Computed values

[r2SCAN meta-GGA] Ti at the Rh(111)/bcc Ta(110) coincidence interface, most stable site, one solute atom per 0.75 nm², matched at 6:5 surface cells, rotated by 19.5°, Ta strained by -0.4% and -2.4% (remark: an idealized interface, with no sites tried inside the Ta): solute-to-nearest-Rh distance for the Ti solute = 2.60 Å, net atomic charge of the Ti solute (Bader) = 1.55 e, Hirshfeld magnetic moment of the Ti solute = 0.00 μ_B, Voronoi volume V_V of solute Ti = 13.6 Å^3